Computed values

Q: What does r2SCAN meta-GGA give for lithium at the Σ5 (310)[001] symmetric tilt grain boundary in fcc copper (one solute per 0.81 nm² of boundary area) (remark: not checked against measurements)?
A: The free-surface segregation energy from a substitutional site in bulk Cu (negative if bound) (solute left where the cleavage finds it) is -0.65 eV.